Simulation summary

[r²SCAN+U] trigonal NaAgPuCl6 [P-31c]: saturation magnetisation μ_0M_s = 0.19 T
[r2SCAN meta-GGA] tetragonal TiMnCo2Pt2Al2 [P-4m2]: saturation magnetisation μ_0M_s = 0.75 T, DOS spin polarization at E_F = 100 %